cubic ZnSe(110) covered by trigonal BeF2(10-11) by r2SCAN+rVV10 -> work per unit area to separate the interface into two free surfaces 0.327 J m-2, shortest film–substrate distance 2.11 Å, interfacial dipole energy 0.197 eV
Ba4Bi2O [I4mm] by derived from HSE06 and from an estimate of the branch point (r2SCAN+rVV10) -> shifted branch-point energy relative to the valence band maximum 0.488 eV
ZnAlAsS [Pmn2_1], partner: Ag(001) by DFT (r2SCAN) -> work of adhesion Wad on Ag(001) (r2SCAN) 0.43 J m-2, Wad/W_coh with Ag(001) (r2SCAN) 0.21, interface energy γ_int with the (001) face of silver from r²SCAN 1.02 J m-2
Ia-3 La2O3(110) on F-43m CdS(110) by r2SCAN+rVV10 -> work per unit area to separate the interface into two free surfaces 1.16 J m-2, shortest film–substrate distance 2.17 Å, interfacial dipole energy -2.46 eV
cubic BaSnO3(100) covered by cubic RbF(100) by r2SCAN+rVV10 -> work per unit area to separate the interface into two free surfaces 1.82 J m-2, shortest film–substrate distance 2.12 Å, interfacial dipole energy -2.14 eV
a-Al2O3 covered by LaMg by DFT (r2SCAN) (remark: a learned potential made the glass; this method failed a lab check: effective work function on HfO₂) -> effective work function 3.34 eV
I4/mmm Th2N2Te(101) on P42/mnm SnO2(110) by r2SCAN+rVV10 with HSE06 band edges -> valence band offset ΔEv (positive if lower in SnO2) 3.35 eV, conduction band offset ΔEc (positive if lower in SnO2) 2.54 eV
CuBC4N4 [P-43m] by DFT (r2SCAN) -> average volume per atom 16 Å³/atom
C2/m TaSb2(20-1) on Fm-3m CsH(100) by r2SCAN+rVV10 (remark: this method failed a lab check: work of separation) -> work per unit area to separate the interface into two free surfaces 0.429 J m-2
Rh(001)/polar orthorhombic hafnia-type HfO2(110) stack by r2SCAN+rVV10 -> interface spacing 2.01 Å
Sb(0001)/ZrSiO4(101) stack by r2SCAN+rVV10 with HSE06 band edges -> electron Schottky barrier 3.77 eV
P-421c Pd4S(110) on Fm-3m RbF(100) by r2SCAN+rVV10 -> shortest film–substrate distance 2.17 Å, interfacial dipole energy 2.27 eV
Hf2CN [P4/mmm] by DFT (r2SCAN) -> density 13.22 g cm⁻³, decomposition energy ΔEd (compound minus competing phases) 12 meV/atom, E_coh 7.84 eV per atom, N(EF) 0.21 per eV per atom
Fm-3m Au(111) on P-3m1 PtS2(0001) by r2SCAN+rVV10 with HSE06 band edges (remark: this method failed a lab check: a barrier's change between two metals on one substrate) -> electron Schottky barrier 0.460 eV, hole Schottky barrier 0.740 eV
Cu(111)/Al-ended Ti2AlN(0001) stack by r2SCAN+rVV10 -> reversible work per unit area to separate the interface into two free surfaces 3.39 J m-2, work of adhesion (capped at twice the metal surface energy) 3.39 J m-2, angle of contact 34.2 degrees, interface spacing 2.11 Å
orthorhombic SrBi2Ta2O9(110) contacted by hexagonal Ru(10-10) by r2SCAN+rVV10 with HSE06 band edges (remark: this method failed a lab check: a barrier's change between two metals on one substrate) -> electron Schottky barrier 0.598 eV, hole Schottky barrier 3.14 eV
tetragonal AgAlS2(101) covered by hexagonal CuScO2(11-20) by r2SCAN+rVV10 -> work per unit area to separate the interface into two free surfaces 1.41 J m-2, shortest film–substrate distance 1.79 Å, interfacial dipole energy -2.11 eV
a-Ta0.8La0.2O2.3/4H-SiC by dielectric-dependent PBE0 (remark: a learned potential made the glass) -> calculated energy gap of the insulator 5.69 eV
tetragonal CuGaSe2(110) covered by monoclinic XeF4(10-2) by r2SCAN+rVV10 -> work per unit area to separate the interface into two free surfaces 1.15 J m-2, shortest film–substrate distance 1.77 Å, interfacial dipole energy 2.39 eV
Bi2Se3 monolayer supported on Ni(111) by r2SCAN+rVV10 -> unrelaxed work of separation W_sep 1.39 J m-2, interface distance d 2.02 Å, work function Φ of the contact 5.10 eV, vacuum level change (sheet-covered minus bare surface) -0.376 eV
cubic SrO(100) with a SiO2(001) (P4_12_12) overlayer by r2SCAN+rVV10 with HSE06 band edges -> valence band offset ΔEv (positive if lower in SrO) -1.68 eV, conduction band offset ΔEc (positive if lower in SrO) 1.10 eV
β-MoTe2(001) covered by bcc Li(110) by r2SCAN+rVV10 -> work per unit area to separate the interface into two free surfaces 1.20 J m-2, shortest film–substrate distance 2.58 Å, Φ(Li) − Φ(MoTe2) -1.35 eV
tetragonal Cu2CdSnS4(001) covered by cubic AlP(100) by r2SCAN+rVV10 -> work per unit area to separate the interface into two free surfaces 1.73 J m-2, shortest film–substrate distance 2.25 Å, interfacial dipole energy 1.31 eV
a-ZrO2 covered by Mo3Zr by r2SCAN with HSE06 band edges (remark: a learned potential made the glass; doubtful) -> hole Schottky barrier 4.11 eV